Formula  Space group  Case  Functional  Result
Se8Ta5  No. 194  gap: HSE06, wavelength: 193, period: 100, width: 30, height: 150  r2SCAN+rVV10, with independent particles  film's refractive index n at 193 nm 2.29; film's extinction coefficient k at 193 nm 2.13
Ho2SrTe3  No. 164  -  r²SCAN  shear modulus 23 GPa; Young's modulus 59 GPa
AlGe2  No. 51  -  r²SCAN  spin polarisation of the current, negative for the minority spin 0.00 %; lowest plasma frequency of any direction 0.28 eV; highest plasma frequency of any direction 5.15 eV; resistivity times mean free path 29.6 10⁻¹⁶ Ω m²; resistivity times mean free path, along the best axis 18.2 10⁻¹⁶ Ω m²; root-mean-square Fermi velocity 8.55 10⁵ m/s
F2MgO2Sn  No. 47  element: Sn  r2SCAN, harmonic  root-mean-square displacement of Sn along one axis at 298 K by r2SCAN 0.059 Å